Calculated properties

Task: estimate the r²SCAN result for Zr6CoAs2 [P31m].
Answer: D(E) averaged from about 0.4 eV below to about 0.4 eV above EF 0.802 states/eV per atom

Q: What does GGA-PBEsol give for aluminum on the platinum site in Fe2CoPt [P-6m2] (doped with 11.1% aluminum)?
A: The D(E) averaged from about 0.4 eV below to about 0.4 eV above EF is 1.164 states/eV per atom, the spin polarization near EF is -46.73 %, the net μ_spin per cell is 63.64 Bohr magnetons and the highest spin moment of any atom is 2.645 Bohr magnetons.

Task: estimate the r²SCAN result for Nb substituting for Ti (next to 2 As and 10 Ti) in Ti3As [I-4] (1 in 24).
Answer: D(E) averaged from about 0.4 eV below to about 0.4 eV above EF 0.776 states/eV per atom

Q: What does r2SCAN+D3(BJ)+SOC give for ZrTa8Nb2 [C2/m]?
A: The D(E) averaged from about 0.4 eV below to about 0.4 eV above EF is 1.356 states/eV per atom.